First-principles data

Within DFT (r2SCAN), BiNbO$_{6}$Ti(001) (space group Pna2$_{1}$) is found to have a surface energy of 0.8 J/m².

Within DFT (r2SCAN), ScSn$_{2}$(116) (space group I4$_{1}$/amd) is found to have a surface energy of 0.8 J/m².

Au$_{3}$Pd$_{2}$Y$_{3}$ (space group P4/mmm) was studied in DFT (r2SCAN), where its V/N equals 21 Å3/atom.

ordered Mg$_{0.4}$Cd$_{0.6}$Se (space group Cmc2$_{1}$) was studied in r2SCAN+rVV10, where its V/N equals 27 Å3/atom.

Within DFT (r2SCAN), AuTb6Te5 (space group C2/m) is found to have a ρ of 8.44 g/cc, an energy above the lowest-energy combination of other phases of -32 meV/atom and an electronic density of states at the Fermi level N(E$_{F}$) of 0.27 per eV per atom.

Within DFT (r2SCAN), Hf$_{2}$OZr(31$\bar{1}$) (space group Cc) is found to have a surface energy of 2.0 J/m².

BiIn$_{4}$Te$_{3}$(101) (space group I4/mmm) was studied in r2SCAN+rVV10, where its surface energy equals 0.5 J/m².

Within r2SCAN+rVV10, BiIn$_{3}$S$_{6}$ (space group P2$_{1}$/m) is found to have a V/N of 23 Å3/atom.

Within r2SCAN+rVV10, C$_{2}$GdKO$_{6}$ (space group C2/c) is found to have a calculated energy gap of 4.5 eV.

MgSb$_{2}$ (space group Immm) was studied in r2SCAN+rVV10, where its average vacancy-set energy equals 0.63 eV.

Within r2SCAN+U, O$_{4}$Ra$_{2}$V (space group I4/mmm) is found to have a V/N of 16 Å3/atom.

Within the study of doping limits (r2SCAN, against HSE06's band edges), CuIn3P2Te2 (space group P-4m2) is found to have an n-type doping limit below the conduction band minimum of -0.05 eV, a p-type Fermi level limit above E$_{v}$ of 0.09 eV and a lower of the n-type and p-type doping limits of -0.05 eV.